Calculated properties

We ran r2SCAN on the Ti_Ga–H_i complex in β-Ga2O3 [C2/m, #12] (charge +1, at a 6-fold site of Ga, C1 symmetry, local vibrational mode: the highest of 2, mainly a stretch of O-H) (remark: rough, as the stretch pulls hard on its neighbours) and found that its mode frequency (harmonic) is 3381 1/cm, its harmonic frequency with the defect's H replaced by D is 2462 1/cm and its harmonic vibrational frequency with ¹⁸O substituted for ¹⁶O at an O site 0.98 Å from the defect H atom is 3370 1/cm.
We ran optB86b-vdW on r²SCAN geometries on diffusion of interstitial Si in hexagonal Ta2AlC [P63/mmc, #194] (remark: not checked against measurements) and found that its E_m in the (001) plane is 0.38 eV, its upper bound on the migration barrier for three-dimensional diffusion is 7.14 eV and its solution energy at the highest saddle point, relative to bulk Si is 2.17 eV.
We ran r2SCAN on Na on an interstitial site at the Shockley partial with a 90° angle between Burgers vector and dislocation line in cubic Si [Fd-3m, #227] (Burgers vector 1/6⟨112⟩, line along ⟨110⟩, glide plane (111), core structure: glide set, with the single-period reconstruction, one defect per 15.4 Å of line) and found that its nearest-neighbor distance of Na at the dislocation core, charge state +1 is 2.69 Å, its Löwdin atomic charge of Na at the dislocation core (defect charge state +1) is 0.76 e, its lowest-energy site to core center distance (q = +1) is 3.3 Å and its excess Voronoi volume of its most stable site in the clean dislocation core, for charge state +1 is 1.2 %.
When a Si atom (bonded to 2 O at 1.63 to 1.71 Å, 1 N at 1.76 Å and 1 Si at 2.56 Å; 1.4 Å from the defect's centre; 2.0 Å into the amorphous SiO2 from the electrode's outer plane) at an O vacancy (2.0 Å into the amorphous SiO2 from the electrode's outer plane) in a stack of TiN(001)–amorphous SiO2–TiN(001) junction with O added at an areal density of 1.7 nm⁻² is calculated with PBEsol ΔSCF on r²SCAN geometries (remark: atoms' shifts narrowly missed their lab check; one small model of the interface; the oxide's binding energies are probably too high), the Fermi-level-referenced Si 2p binding energy (calibrated with one measured line) is 102.22 eV.
We ran r²SCAN-D4//ωB97X-D3(BJ) on the gas-phase formation of ZrH2Cl2 and HCl from ZrHCl3 and H2 by protonolysis (remark: the same calculation in ωB97M-V missed its lab check on transition metals' reaction enthalpies) and found that its molar reaction enthalpy Δ_rH at T = 298 K is 210.7 kJ/mol.
We ran r2SCAN on an O atom (bonded to 2 In and 1 Ga; 3.95 Å from the defect) at an O vacancy (charge +2; the missing O was bonded to 1 In and 2 Ga; nearest metals Ga at 1.9 Å, In at 2.0 Å, Ga at 2.2 Å, In at 2.9 Å and Ga at 3.6 Å) in amorphous In-Ga-Zn oxide (In:Ga:Zn = 2:3:1) (remark: such values missed their lab check; a learned potential made the glass; includes a lasting rearrangement of the glass) and found that its C_Q(¹⁷O) is 3.06 MHz and its quadrupolar asymmetry parameter η_Q is 0.41.
When the band of the N-H stretch of hydrogen-bonded NH2 bonded to Hf and Si (one mode per cell) at the reacting site after the step N-H* + HfCl4 → N-HfCl3* + HCl on (0001)-oriented β-Si3N4 with 6.0 NH2 and 6.0 NH surface species per nm² (in-plane cell area of 1.5 nm²) is calculated with PBEsol (remark: not checked against measurements; the product may have lower forms), the integrated IR absorption intensity per cell, polarised along the surface normal is 42 km/mol.
When a Si atom (bonded to 4 Si at 2.36 to 2.37 Å; 4.1 Å from the defect's centre; 0.7 Å into the Si from the interface) at interstitial H (charge +1; 1.3 Å into the Si from the interface) in a stack of strained Si pseudomorphic on Si0.75Ge0.25(001) is calculated with r²SCAN ΔSCF on HSE06 geometries (remark: atoms' shifts narrowly missed their lab check; one small model of the interface; the frozen core made Si's shifts 12% too large in test molecules; includes this model's interface dipole), the Si 2p XPS peak shift towards higher binding energy from the mean peak position inside defect-free Si0.75Ge0.25 is 0.29 eV.
When the band of the Si-F stretch of F bonded to Ru and Si (mixed with the Si-F stretch of F bonded to Si; one mode per cell) at the reacting site before the step F* + SiF3* → SiF4 (earlier: SiF4 dissociates at its bond to F) on bare Ru(0001) (1.0 nm² cell) is calculated with rev-vdW-DF2, the average length of the bonds undergoing the stretching vibration is 1.666 Å.
When the Sc_Mg–H_i complex in cubic MgO [Fm-3m, #225] (charge +1, spin 1/2, about C3v symmetry, nucleus: Mg with 6 O at 2.08 to 2.11 Å, 3.38 Å from the atom with the most spin, mean of 3 alike) is calculated with DD-PBE0 on HSE06 geometries (remark: this charge is never the stable one), the ²⁵Mg quadrupolar coupling constant C_Q is -1.00 MHz and the Voronoi atomic spin population ρ is 0.002 electrons.
When interstitial K in ferroelectric LiNbO3 [R3c] is calculated with HSE06 (remark: a lower state may be missing; the guest may have taken a host atom's site; this method missed its lab check on levels), the ZPL energy for hole capture by the 0 charge state is 4.37 eV, the Franck–Condon shift for hole capture at charge 0 is 0.48 eV, the ⟨ħω⟩ (h⁺ capture, initial q = 0) is 50 meV, the HR factor S, lower limit (h⁺ capture, charge state 0) is 9.8, the classical activation energy for non-radiative capture of a hole by the defect with charge 0 is 7.78 eV and the luminescence peak if a centre of charge 0 captures a hole radiatively is 3.88 eV.
We ran HSE06 on the Pd_Al defect in wurtzite AlN (charge -2, spin 1/2, about Cs symmetry, nucleus: Al with 4 N at 1.82 to 1.91 Å, 3.11 Å from the atom with the most spin, mean of 2 alike) and found that its quadrupole coupling constant C_Q(²⁷Al) is -5.52 MHz, its electric field gradient asymmetry parameter is 0.17, its Voronoi atomic spin population ρ is 0.007 electrons and its d-orbital spin population in the atom's PAW sphere is 0.002 electrons.